{"compound": "hexagonal PtY2As2", "space_group": "P6_3mc, no. 186", "method": "r2SCAN", "bulk modulus [GPa]": 100}
{"compound": "tetragonal Y3Si6N11", "space_group": "P4bm, no. 100", "method": "r2SCAN", "bulk modulus [GPa]": 153}
{"compound": "monoclinic FeMnY2O6", "space_group": "P2_1/c, no. 14", "method": "r2SCAN", "bulk modulus [GPa]": 185}
{"compound": "hexagonal ordered MnSe0.5S0.5", "space_group": "P-6m2, no. 187", "method": "r2SCAN", "bulk modulus [GPa]": 74}
{"compound": "cubic WMn3O6", "space_group": "Ia-3, no. 206", "method": "r²SCAN+U", "bulk modulus [GPa]": 144}
{"compound": "cubic Nb2Cd2O6F", "space_group": "Fd-3m, no. 227", "method": "r2SCAN", "bulk modulus [GPa]": 139}
{"compound": "monoclinic vanadium(III) oxyfluoride (VOF)", "space_group": "P2_1/c, no. 14", "method": "r²SCAN+U", "bulk modulus [GPa]": 158}
{"compound": "tetragonal HgY2S4", "space_group": "I-4m2, no. 119", "method": "r²SCAN+rVV10", "bulk modulus [GPa]": 81}
{"compound": "rhombohedral Sc3YO6", "space_group": "R3, no. 146", "method": "r2SCAN", "bulk modulus [GPa]": 173}
{"compound": "hexagonal Ru4FeSi", "space_group": "P-6m2, no. 187", "method": "r2SCAN", "bulk modulus [GPa]": 260}
{"compound": "rhombohedral AlTlPm2Li4", "space_group": "R-3m, no. 166", "method": "r2SCAN", "bulk modulus [GPa]": 45}
{"compound": "LiCu3O4", "space_group": "C2/m", "method": "r²SCAN+U", "bulk modulus [GPa]": 112}
{"compound": "triclinic BP3N6", "space_group": "P1, no. 1", "method": "r2SCAN", "bulk modulus [GPa]": 168}
{"compound": "orthorhombic AlCr4B4", "space_group": "Immm, no. 71", "system": "no spin", "method": "r2SCAN", "bulk modulus [GPa]": 273}
{"compound": "monoclinic Cu3Li2O4", "space_group": "C2/m, no. 12", "method": "r²SCAN+U", "bulk modulus [GPa]": 130}
{"compound": "tetragonal Al5Mn3", "space_group": "I-42d, no. 122", "method": "r2SCAN", "bulk modulus [GPa]": 97}
{"compound": "cubic Ir3Ge7", "space_group": "Im-3m, no. 229", "method": "r2SCAN", "bulk modulus [GPa]": 163}
{"compound": "monoclinic SnMnZn2Cu2O6", "space_group": "Pm, no. 6", "method": "r²SCAN+U", "bulk modulus [GPa]": 139}
{"compound": "cubic SnY3", "space_group": "Pm-3m, no. 221", "method": "r2SCAN", "bulk modulus [GPa]": 52}
{"compound": "hexagonal WNb7Ti2Se14S2", "space_group": "P-6m2, no. 187", "method": "r²SCAN+rVV10", "bulk modulus [GPa]": 76}
{"compound": "rhombohedral Al3Pd4Sc", "space_group": "R-3m, no. 166", "method": "r2SCAN", "bulk modulus [GPa]": 150}
{"compound": "rhombohedral Mn2TaC2", "space_group": "R-3m, no. 166", "method": "PBEsol", "bulk modulus [GPa]": 225}
{"compound": "Mn3Ir9B4", "space_group": "R3m", "method": "r2SCAN", "bulk modulus [GPa]": 266}
{"compound": "monoclinic MoV2O8", "space_group": "C2/m, no. 12", "method": "r2SCAN", "bulk modulus [GPa]": 169}
{"compound": "monoclinic germanium (Ge)", "space_group": "P2_1, no. 4", "experiment": "Ge (Fd-3m): bulk modulus = 77 GPa (298 K)", "method": "r2SCAN", "bulk modulus [GPa]": 64}
{"compound": "Ca4IrAlSi2", "space_group": "I4/mcm", "method": "r2SCAN", "bulk modulus [GPa]": 58}
{"compound": "NaCl-type chromium monotelluride", "experiment": "CrTe (P63/mmc): bulk modulus = 45.2 GPa", "method": "r2SCAN", "bulk modulus [GPa]": 65}
{"compound": "orthorhombic Co6LaCa5N6", "space_group": "C222, no. 21", "method": "r2SCAN", "bulk modulus [GPa]": 106}
{"compound": "orthorhombic Mn2AlO6H", "space_group": "Pmn2_1, no. 31", "method": "r2SCAN", "bulk modulus [GPa]": 213}
{"compound": "cubic VLiN", "space_group": "F-43m, no. 216", "method": "r2SCAN", "bulk modulus [GPa]": 159}
{"compound": "rhombohedral Fe6Ca2O11", "space_group": "R-3m, no. 166", "method": "r2SCAN", "bulk modulus [GPa]": 94}
{"compound": "VPS3", "space_group": "C2/m", "method": "r²SCAN+rVV10", "bulk modulus [GPa]": 37}